Calculated properties

Task: estimate the r2SCAN+rVV10 result for initially bare Au(100), after adsorbing 0.7 Br per nm² (1.34 nm² cell) (remark: from a provisional projection).
Answer: mean Br-Au ICOHP (added Br bonded to 2 Au) -1.47 eV and mean Br-Au bond order ICOBI (added Br bonded to 2 Au) 0.25